Computed values

CaFeTeO6 (space group P312, #149), neutral O self-interstitial (O(i)), supercell size: 27 atoms; LAK; cell spin magnetic moment 8 Bohr magnetons; largest single-site spin moment (m_max) 1.995 Bohr magnetons
Hf2RuZn (space group P4/mmm), (110) surface, 13.6 Å film; rMS-RPBEl; electronic DOS in a window of about ±0.2 eV centered on the Fermi energy 0.500 states/eV per atom
RbK3In4Sb4H4 (space group R3m); HSE06; V/N 29.8 Å³ per atom
yttrium rhodium aluminum germanide YRhAl4Ge2 (space group R-3m, #166), Ni on the Rh site (Ni(Rh)), substituted fraction x = 1/4; LDA; electronic DOS in a window of about ±0.4 eV centered on the Fermi energy 0.267 states/eV per atom
barium strontium palladium phosphide BaSrPd2P2 (space group P-3m1, #164), (11-20)-oriented surface, 6.2 Å thick film; WC; electronic DOS in a window of about ±0.2 eV centered on the Fermi energy 0.859 states/eV per atom
Cs2RhF4Cl2 (space group I4/mmm, #139), (100)-oriented surface, 10.4 Å thick film; r²SCAN; largest single-site spin moment (m_max) 0.664 Bohr magnetons
Ho2CF2 (space group P-3m1, #164); r²SCAN; largest single-site spin moment (m_max) 3.876 Bohr magnetons
La2Pt4SnSi3 (space group P-4m2), neutral La-on-Pt antisite (site 1 of 3), 30-atom cell; PBEsol; average nearest-neighbor outward relaxation at the defect site 0.343 Å; largest host-atom relaxation distance 0.349 Å
Y3ScC2Se2 (space group P3m1, #156); PBEsol (remark: without LO-TO splitting); highest phonon wavenumber at q = 0 (without LO–TO splitting) 530 cm-1
La-Pd compound La3Pd (space group Cmcm, #63), neutral Pd-on-La antisite defect (Pd(La)) (15-fold site), supercell of 24 atoms, under palladium-rich conditions; r²SCAN; formation energy E_f -0.04 eV
K2MgGeS4 (space group C2, #5), (100)-oriented surface, 3.5 Å thick film; HSE06; specific surface energy 0.33 J/m²
Fe6SiGe2 (space group P-62m, #189), (10-10)-oriented surface, 11.2 Å thick film; HSE06 (remark: doubtful: it includes the strain energy of another functional's geometry); specific surface energy 1.23 J/m²
Sc-Zr compound Sc3Zr (space group P-6m2, #187), (11-20)-oriented surface, 8.1 Å thick film; PBEsol; specific surface energy 1.43 J/m²
Y6N5F (space group C2/m, #12), (010)-oriented surface, 10.3 Å thick film; PBEsol; electronic DOS in a window of about ±0.2 eV centered on the Fermi energy 0.267 states/eV per atom
calcium aluminum gallium oxide Ca2AlGaO5 (space group P1, #1); r²SCAN; avg. distance from Al to its 4 NNs 1.828 Å
inverse Heusler Mn2CoGe (space group F-43m, #216); r²SCAN (remark: doubtful: the average over energy may be far from the value at the Fermi level itself, and can even change the other way); electronic DOS in a window of about ±0.4 eV centered on the Fermi energy 0.602 states/eV per atom; DOS spin polarization near E_F -38.38 %
Mg-Pt-Sn compound MgPt5Sn (space group P4/mmm, #123), neutral Pt-on-Mg antisite defect (Pt(Mg)), 28-atom supercell, referenced to the pure elements; PBEsol; formation energy E_f 2.35 eV
Sn2GeSi3N8 (space group C2/m, #12), In on the Si site (In(Si)) (6-fold site), substituted fraction x = 1/6; HSE06; calculated widest band gap in the vicinity of the Fermi level 2.067 eV; calculated electronic gap between occupied and empty levels 0.000 eV
calcium zirconium oxide Ca2ZrO4 (space group Pbam, #55), (100)-oriented surface, 14.2 Å thick film; PBEsol; ionisation energy 5.76 eV
Ba2Ir2BGe2 (space group C2/m, #12); HSE06; electronic DOS in a window of about ±0.2 eV centered on the Fermi energy 0.267 states/eV per atom
CaCu2Si (space group P63/mmc), (10-10) surface, 10.5 Å film; r²SCAN; specific surface energy 1.49 J/m²
Sr3AlO4F (space group I4/mcm, #140), K on the Sr site (K(Sr)) (10-fold site), substituted fraction x = 1/12; PBEsol; energy of substitution 3.84 eV
tantalum niobium nitride Ta4Nb3N7 (space group P-6m2, #187), C on the N site (C(N)) (site 4 of 4), 3.57% C-doped; mBEEF (remark: doubtful); cell spin magnetic moment 0.153 Bohr magnetons; largest single-site spin moment (m_max) 0.012 Bohr magnetons
Y8GeAs3Te3 (space group R-3m, #166), neutral Y vacancy (V(Y)) (6-fold site), 30-atom supercell, referenced to the pure elements; HSE06 (remark: doubtful: it includes the strain energy of another functional's geometry); formation energy E_f 2.70 eV
In4Ga4S3Se5 (space group P3m1), neutral S vacancy (site 3 of 3), 48-atom cell; HISS; calculated widest band gap in the vicinity of the Fermi level 1.569 eV; calculated electronic gap between occupied and empty levels 1.569 eV
Rh-Cu-Al compound Rh14CuAl (space group P4/mmm, #123), neutral Cu-on-Rh antisite defect (Cu(Rh)) (site 2 of 5), supercell size: 32 atoms; N12; electronic DOS in a window of about ±0.4 eV centered on the Fermi energy 1.375 states/eV per atom
ordered Cs0.2Rb0.8Br (space group Immm, #71), (010)-oriented surface, 10.4 Å thick film; HSE12s; conduction band minimum below the vacuum level 1.29 eV
calcium iridate (CaIrO3) (space group P6_322, #182); r²SCAN; lattice parameter along the a axis 5.492 Å; lattice parameter c 5.168 Å
YNi3 (space group C2/m), Lu substituting for Y (16-fold site), 1 in 9; r²SCAN; electronic DOS in a window of about ±0.4 eV centered on the Fermi energy 0.804 states/eV per atom; DOS spin polarization near E_F -32.69 %; largest single-site spin moment (m_max) 0.372 Bohr magnetons
BaSrNCl (space group R3m), neutral Sr vacancy, 28-atom cell, from the pure elements; HSE06; formation energy E_f 4.04 eV
BaCa3Pd (space group I4mm), Ni substituting for Pd, 1 in 5; r²SCAN; lattice parameter along the a axis 5.786 Å; lattice parameter c 11.83 Å; average bond length at the dopant site (6 nearest neighbors) 2.847 Å; relative change in mean atomic volume -0.732 %
TiV2Si6 (space group C222), (001) surface, 19.1 Å film; r2SCAN+D3(BJ)-ATM; vacuum work function 4.22 eV